| crystal | symmetry | case | theory | result |
|---|---|---|---|---|
| AgLaOS | P3m1 | under biaxial strain of +1.6% in the (0001) plane | HSE06@PBE | calculated direct band gap 1.406 eV |
| Bi₂MnCr | P3̄m1 | same cell size and shape as CrMnSb₂ | DFT (PBE) | average nearest-neighbor distance 2.733 Å; average of the 6 shortest interatomic distances from the Bi site 2.734 Å |
| TaWMo2S8 | Pmm2 | +1.2% uniaxial strain along [100] | PBE+D3(BJ) | average volume per atom 17.8 Å³/atom |
| In₂SnTe₄ | - | isolated sheet, same cell size and shape as SnSc₂Te₄ | r2SCAN+SOC | calculated bandgap energy 0.00 eV |